Simulation summary

formula & system & functional & remark & result \\
\hline
initially clean cubic TaN(100) after adsorption of 15.6 O atoms per nm² & reaction H2O(g) → O(surface) + H2(g), 0.77 nm² cell & r²SCAN+rVV10 & not checked against measurements; a rebuilt layer, which a real surface needn't reach; r2SCAN+rVV10's magnetism here may be an artefact; the slab may be too thin; the starting surface has a lower form & integral reaction energy at this coverage, averaged from zero coverage -1.89 eV \\
I/Al$_{3}$Ta(110) (adatom, Al-terminated surface, preadsorbed C at 8.6 nm⁻²) & 1.4 nm² cell & optB88-vdW//rev-vdW-DF2 & the same calculation in rev-vdW-DF2 missed its lab check on clean surfaces; the surface itself rearranges; the layer rearranges into a lower form than its reference; the layer has a lower arrangement that the search missed; may include a further rebuilding of the surface & ΔE$_{ads}$ (negative for stable adsorption) -3.79 eV \\